DFT results

Mg3ZnO4 (R-3m) was studied in PBE, where its average volume per atom equals 10 Å^3/atom.
Within PET-OMat-S (machine-learned potential), TaSb2BiO10 (Amm2) is found to have a lowest optical phonon frequency at Γ (imaginary shown as negative) of 60.78 cm⁻¹.